Computed values

HSE gives interstitial Co in α-Al2O3 (space group R-3c) (charge +1, spin 1, about S6 symmetry, nucleus: Al with 6 O at 1.84 to 1.97 Å, 3.68 Å from the atom with the most spin, mean of 6 alike) (remark: the sign means little, as η is near 1) a ²⁷Al C_Q of -2.24 MHz and an electric field gradient asymmetry parameter of 0.98.
r2SCAN on HSE06 geometries predicts that a nearest-neighbor B_Al–Ca_Al pair in wurtzite AlN (space group P6_3mc) (charge 0, spin 1/2, about Cs symmetry, nucleus: Al with 4 N at 1.87 to 1.92 Å, 1.92 Å from the atom with the most spin) has a ²⁷Al C_Q of 4.90 MHz and an atomic spin population (Voronoi partitioning) of 0.000 electrons.